Calculated properties

Compound  Symmetry  System  Functional  Remark  Result
Cu  Fm-3m  ordered alloy with As on 1 of 16 Cu sites, neutral Cu15As cell of symmetry Im-3m, in tension along [110], other stresses relaxed  r2SCAN  -  interatomic distance for the most elongated Cu–Cu neighbor pair under 0% tensile strain 2.579 Å; interatomic distance for the most elongated Cu–Cu neighbor pair under 1% tensile strain 2.607 Å; interatomic distance for the most elongated Cu–Cu neighbor pair under 2.5% tensile strain 2.648 Å; interatomic distance for the most elongated Cu–Cu neighbor pair under 5% tensile strain 2.717 Å; interatomic distance for the most elongated Cu–Cu neighbor pair under 6.2% tensile strain 2.750 Å; interatomic distance for the most elongated Cu–Cu neighbor pair under 7.5% tensile strain 2.783 Å
O_i near the a-HfO2/a-InGaZn4O7 interface  -  2.4 Å into the amorphous HfO2 from interface 1, bonded to 3 Hf + 1 O at charge +2, bonded to 4 Hf at charge -2  HSE06  one site in one model; shallow levels aren't counted; includes a wider rearrangement of the stack; the defect moves or rebonds away from this site  stable charge state at the a-InGaZn4O7 VBM 2 e; stable charge q with the Fermi energy at the amorphous InGaZn4O7 conduction-band edge -2 e
rutile GeO2 (P42/mnm) with Ce on 2.08% of the Ge sites (7.5×10²⁰ cm⁻³)  -  periodic array of neutral dopants, at the undoped r2SCAN lattice, site symmetry mmm  r2SCAN  not checked against measurements; another form is close in energy, and other methods may prefer it  average Ce nearest-neighbor distance 2.142 Å; minimum nearest-neighbor bond length d_min of Ce 2.125 Å; d_max(Ce–NN) 2.150 Å; Ce displacement from the substitutional site 0.00 Å; average bond length of the replaced host atom before doping 1.888 Å; mean linear strain ε_lin if the fixed-cell constraint were released 0.457 %
interstitial C at the coincidence interface of Al3Sc(111) with N-terminated wurtzite AlN(000-1)  -  one solute atom per 1.16 nm², matched at 4:13 surface cells, rotated by 13.9°, AlN strained by 3.2% and 3.2%  r2SCAN  not checked against measurements; an idealized interface, with no sites tried inside the AlN; the conductor would break within itself first; the fracture surfaces are metastable; includes a transfer of charge that parted faces wouldn't have  interstitial-solute segregation energy to the AlN fracture surface from bulk Al3Sc (negative for favorable segregation) -2.02 eV
diamond-cubic Ge  -  complex formed by interstitial H and Al at a substitutional site, at the measured lattice, charge 0, Cs symmetry, local vibrational mode: the 3rd highest of 5  PBEsol  the cell may be too small  harmonic mode frequency ω (64-site supercell, Brillouin zone sampled at one point) 402 cm-1
amorphous InGaZnO4 (a-InGaZnO4)  -  Ga atom (with a share of the trapped electrons; neighbours O at 1.91, 1.98 and 1.98 Å; nearest metal Ga at 2.54 Å; 1.79 Å from the defect) at an O vacancy holding one H (charge -1; as H on metal; the missing O was bonded to 1 In and 2 Ga; nearest metals Ga at 1.7 Å, Ga at 1.8 Å, In at 2.4 Å, Zn at 2.8 Å and Zn at 3.2 Å)  r2SCAN  such values missed their lab check; a learned potential made the glass; metals trap two of the electrons, and in HSE06 such forms are almost never as stable as charge +1  ⁷¹Ga quadrupole coupling constant (C_Q) -27.7 MHz; quadrupolar asymmetry parameter η_Q 0.39
Si2Cl6 on Cp-covered CoSi(100) (mixed Co/Si termination, initially 1.9 Cp ligands per nm²)  -  1.56 nm² cell  r2SCAN+rVV10//rev-vdW-DF2  the same calculation in rev-vdW-DF2 missed its lab check on clean surfaces; the slab's lower magnetic state isn't used  binding energy to the surface (negative if bound) -1.98 eV
hexagonal La2O3  P-3m1  Ni on La's site, net spin 3 μB at charge 0 and 2 μB at charge -1  DD-r2SCAN + one-dimensional multiphonon theory with HSE06 coupling  the host also self-traps holes; from an extrapolated curve; other routes probably dominate; depends on where the coupling is taken; such values missed their lab check badly, and real capture can be far faster  hole-capture cross section of the -1 charge state at 300 K, direct multiphonon process 7.4e-16 cm²
amorphous In2O3 (a-In2O3)  -  O atom (bonded to 4 In; 3.92 Å from the defect) at an O vacancy holding one H (charge -1; as H on metal; the missing O was bonded to 4 In; nearest metals In at 1.9 Å, In at 2.2 Å, In at 2.4 Å, In at 2.4 Å and In at 3.4 Å)  LAK on r2SCAN geometries  such values missed their lab check; a learned potential made the glass; it may ionize in a larger cell; metals trap two of the electrons, and in HSE06 such forms are almost never as stable as charge +1; includes a lasting rearrangement of the glass; the sign means little, as η is near 1  ¹⁷O NMR quadrupolar coupling parameter C_Q -2.49 MHz
AB-type thermal ALD of Ru on Ru(10-11) (A = RuCp2, B = HCOOH)  -  doses: 10 Pa for 2 s then 100 Pa for 10 s, with 5 s purges  a mean-field microkinetic model on rev-vdW-DF2 (worse than guessing on published processes)  this model missed its lab check; the model has no sink for the precursor's carbon, so any that stays limits growth; no growth of Ru, with solid C favoured; that may be false, as this functional puts deposition too far uphill  net growth per cycle (GPC) of Ru at 100 °C 0.00 atoms/nm²; net growth per cycle (GPC) of Ru at 200 °C 0.00 atoms/nm²; net growth per cycle (GPC) of Ru at 300 °C 0.056 atoms/nm²
COOH/Rh(211) with 1.7 acac nm⁻² preadsorbed  -  1.78 nm² cell, acac: acetylacetonate  rev-vdW-DF2  this method missed its lab check on clean surfaces  ΔE_f (vs. H2O(g), CH4(g), H2(g)) 0.65 eV
single Ga adatom on monolayer MoS2  -  -  PBEsol  the same calculation in r2SCAN+rVV10 missed its lab check on metal adatoms  adsorption energy referenced to the isolated gas-phase atom (negative if bound) -1.447 eV
Ti(CH3)Cl3(ads) → Ti(CH2)Cl3(ads) + H(ads) on Ti5Si3(0001) with mixed Si/Ti termination  -  -  RPBE//rev-vdW-DF2  the program warned about an electronic state; it probably has a faster way to split  E_TS − E_IS, with the adsorbed reactant as initial state 0.86 eV; saddle-point energy with respect to the gaseous reactant -0.52 eV
a-InGaZnO (In:Ga:Zn = 2:1:2)  -  Ga atom (bonded to 4 O; 3.65 Å from the defect) at an O vacancy (charge +2; the missing O was bonded to 2 In and 1 Ga; nearest metals Ga at 2.0 Å, In at 2.4 Å, In at 2.4 Å, Zn at 3.1 Å and Ga at 3.3 Å)  r2SCAN  such values missed their lab check; a learned potential made the glass; the sign means little, as η is near 1  ⁷¹Ga quadrupole coupling constant (C_Q) 7.4 MHz; quadrupolar asymmetry parameter η_Q 0.94
hafnon (HfSiO4)  -  Be substitutional on Si  r2SCAN with HSE06 band edges  a further charge may be stable  upper limit of the stable charge-state range -1 e; lowest stable charge state -2 e
a-InGaZnO (In:Ga:Zn = 2:1:3)  -  Ga atom (bonded to 4 O; 2.30 Å from the defect) at interstitial H (charge -1; as a hydroxyl; nearest metals Ga at 2.3 Å, Zn at 2.6 Å, Ga at 2.6 Å, In at 2.8 Å and In at 2.8 Å)  LAK on r2SCAN geometries  such values missed their lab check; a learned potential made the glass; metals trap two of the electrons, and in HSE06 such forms are almost never as stable as charge +1; includes a lasting rearrangement of the glass  ⁷¹Ga quadrupole coupling constant (C_Q) -6.7 MHz
palladium adatom on molybdenum (100)  -  -  transition-state theory on RPBE with PBEsol's prefactor  the same calculation in r2SCAN+rVV10 missed its lab check on barriers  surface-diffusion hop rate per path, lowest-barrier direction, 25 °C 420 s⁻¹; surface-diffusion hop rate per path, lowest-barrier direction, 100 °C 39000 s⁻¹; surface-diffusion hop rate per path, lowest-barrier direction, 250 °C 6.8e+06 s⁻¹; surface-diffusion hop rate per path, lowest-barrier direction, 400 °C 1.2e+08 s⁻¹
solid Dy(C9H19O4Si2)3(py) (C9H19O4Si2 has SMILES C[Si](C)(C)OC(=O)C=C([O-])O[Si](C)(C)C)  -  molecular crystal, space group C2/c, 4 formula units per primitive cell  r2SCAN+rVV10//rev-vdW-DF2  the same calculation in rev-vdW-DF2 missed its lab check on differences between like compounds; the crystal wasn't fully relaxed  vibrationless sublimation energy Δ_subE at 0 K 208.6 kJ mol⁻¹; approximate solid-to-gas enthalpy change at 298 K (static energy change − 2RT) 203.6 kJ mol⁻¹
aqueous [SnCl2(OH)2(H2O)2] + 2 H⁺ + 2 e⁻ ⇌ [SnCl2(H2O)] + 3 H2O  -  -  ωB97M-V/C-PCM//B3LYP-D4 with no outer waters  the same calculation in ωB97M-V/SMD missed its lab check  standard electrode potential relative to the standard hydrogen electrode (SHE) 0.42 V
monoclinic ZrO2  -  complex formed by a Si substitutional on Zr and a Nb substitutional on Zr, charge 0, C1 symmetry, local vibrational mode: the highest of 2, mainly a stretch of O-Si  r2SCAN  its lab check passed, but had no case like this  harmonic wavenumber ν̃ 947 cm-1; harmonic vibrational frequency with silicon-30 substituted for the defect's silicon-28 atom 941 cm-1; harmonic wavenumber after ¹⁶O → ¹⁸O isotopic substitution of one oxygen atom 1.64 Å from the defect's silicon 909 cm-1
amorphous Si2N2O surface terminated with 1.7 NH2, 3.4 OH and 3.4 NH groups per nm²  -  band of the antisymmetric Si-N stretch of NH bonded to two Si (mixed with the Si-N stretch of NH2 bonded to Si; 3 modes per cell), 1.2 nm² cell  rev-vdW-DF2  not checked against measurements; one small patch, and a learned potential made the glass  IR intensity per cell from the dynamic dipole normal to the surface 71 km/mol
amorphous indium zinc oxide with an atomic In:Zn ratio of 2:1  -  O atom (bonded to 4 In at 2.11 to 2.28 Å) (the higher in coupling of 2 such), defect-free, quenched sample 4  r2SCAN  such values missed their lab check; a learned potential made the glass  ¹⁷O NMR quadrupolar coupling parameter C_Q 1.95 MHz; quadrupolar asymmetry parameter η_Q 0.76
a free-standing (101) film of 8 cation layers cut from polar orthorhombic (Pca21) HfO2  -  polar axis c, with 1 NH3 taken up on each face per 36 Å² cell  r2SCAN+rVV10  not checked against measurements; the bare film is only metastable; it may have no barrier to the lower form; sensitive to the arrangement of H; only metastable  ionisation energy change ΔIE from the bare film (bulk band-edge reference, two-face average) -0.22 eV
amorphous Na2Si2O5  -  one Ar atom, at one cell's bottleneck, in a ring of 2 Na, 4 Si and 6 O atoms, centred 2.14 Å from the nearest atom of the undisturbed glass, closest contact Ar to O 2.58 Å  r2SCAN on r2SCAN+rVV10 geometries  not checked against measurements; a learned potential made the glass  energy barrier for permeation from the gas phase to the highest saddle point on the most favourable path through the glass 1.89 eV; diffusion activation energy E_D (maximum along the most favourable pathway through the glass, measured from the most stable site) 1.94 eV
4H-SiC  P6_3mc  complex formed by a N substitutional on C and a Ge substitutional on Si, 4H polytype, charge +1, on the Si site with 4 C at 1.89 to 1.90 Å and the C site with 4 Si at 1.88 to 1.90 Å, atom: C with 3 Si at 1.88 to 1.90 Å and 1 Ge at 1.93 Å, 1.9 Å from the defect  r2SCAN  -  C Bader charge q (ground state) -2.44 e; Δq_Bader(C) relative to the pristine bulk 0.33 e
reactant complex of the gas-phase protolysis Ir(cod)Cp + HCOOH → Ir(HCOO)(cod) + CpH  -  singlet; cod: 1,5-cyclooctadiene  ωB97X-D3(BJ)  -  Ir–C distance (bond broken in the reaction) 2.22 Å; Ir–C Mayer BO (bond cleaved in the reaction) 1.99; H–O distance (bond broken in the reaction) 0.99 Å; H–O Mayer BO (bond cleaved in the reaction) 0.85; Ir–O separation for the bond created by the reaction 3.50 Å; MBO of the Ir–O bond that forms in the reaction 0.00
V  Im-3m  decohesion between adjacent (100) planes, cut between atomic planes 1.49 Å apart  r2SCAN  r2SCAN probably overstates the clean faces' magnetism  unrelaxed E_sep (opening δ = 1.05 Å) 2.313 J m-2; unrelaxed E_sep (opening δ = 1.4 Å) 3.145 J m-2; unrelaxed E_sep (opening δ = 1.9 Å) 4.017 J m-2; unrelaxed E_sep (opening δ = 2.6 Å) 4.693 J m-2; unrelaxed E_sep (opening δ = 3.6 Å) 5.086 J m-2; decohesion energy for complete rigid separation 5.243 J m-2
a shorted capacitor of polar (Pca21) Hf0.5Zr0.5O2 (001) between Ti-ended TiN(111) electrodes  -  8 cation planes thick, ordered alloy, rock-salt TiN strained to fit the film, abrupt single-domain model, polarization counted from cubic fluorite, with Nb in place of all the outermost cations and 1/2 O added for each outermost cation at its top interface, polarized away from the top interface, planes counted from the interface that the polarization points away from  r2SCAN+rVV10  not checked against measurements; the film became distorted at an interface  local density of states at the Fermi energy in cation plane 7 0.045 per eV per cation; local density of states at the Fermi energy in cation plane 8 0.33 per eV per cation
oxygen vacancy (V_O) in the vicinity of the HfO2/GaN(0001) interface  -  0.8 Å into the amorphous HfO2 from interface 1, the Ga face, (0001), of GaN against HfO2, at a site bonded to 1 Ga + 2 Hf  TASK  one site in one model; one charge is only metastable; the glass itself may hold the carrier; includes a wider rearrangement of the stack; not converged with the cell's size; the same calculation in HSE06 missed its lab check  0/-1 trap level above the GaN valence band edge 3.90 eV; 0/-2 trap level above the GaN valence band edge 3.97 eV
the aqueous cleavage of the Zr-O bond of ZrF3-OZr(OH)3 (a cluster model of ZrO2) by HF  -  3 further explicit waters, etchant at 1 mol/L, a path on which the metal first binds the new group  ωB97M-V/C-PCM//B3LYP-D4  this method missed its lab check; includes the metal's uptake of water; the metal may hold too few waters; forms with a further bridge, which can be much lower, were left out  relative Gibbs energy of TS1 (Zr-F bond forming and H transfer, 25 °C, separated reactants taken as zero) -114.6 kJ mol⁻¹; ΔG for forming the first intermediate, with the bond unbroken and a new non-water ligand on the metal, from the separate reactants at 25 °C -187.2 kJ mol⁻¹; ΔG(TS2, 2 H transfers) vs. separated reactants at 25 °C -99.5 kJ mol⁻¹; relative Gibbs energy ΔG of INT2 (bond uncleaved, incoming non-water group bound to the metal, 25 °C, separated reactants as zero) -193.5 kJ mol⁻¹; relative Gibbs energy of TS3 (Zr-O scission, 25 °C, separated reactants = 0) -129.5 kJ mol⁻¹
alpha-quartz SiO2  -  complex formed by interstitial K and a Mg substitutional on Si, charge 0, spin 1/2, about C1 symmetry, nucleus: O with 1 Si at 1.63 Å and 1 Mg at 1.88 Å, with the most spin  r2SCAN on HSE06 geometries  HSE06, which gave the structure, may spread the hole too far; in a test radical the isotropic part was over 25% off the all-electron value  ¹⁷O isotropic hyperfine coupling constant -75.9 MHz; anisotropic ¹⁷O hyperfine coupling constant b (A∥ = a + 2b) -87.7 MHz
Ag segregated to the coincidence interface between Ru(0001) and N-terminated TaN(0001) in the WC structure  -  one solute atom per 1.01 nm², matched at 16:13 surface cells, rotated by 13.9°, TaN strained by 2.2% and 2.2%  r2SCAN  this method missed its lab check; an idealized interface, with no sites tried inside the TaN; the fracture surfaces are metastable  Rice-Wang embrittlement energy per solute atom, signed negative for embrittlers and positive for cohesion enhancers, solute ending up on the Ru fracture surface -0.91 eV; areal change in interface separation energy caused by the solute, solute left on the Ru surface -0.14 J m-2